Computed values

GGA-PBEsol run on SrSiSb [R3], under 1 GPa finished: average DOS within approximately ±0.4 eV of the Fermi level = 0.440 states/eV per atom